First-principles data

When NiRuGe₄ (No. 166) (+1% axial strain in the [112̄0] direction) is calculated with PBE, the volume is 16.9 Å³ per atom.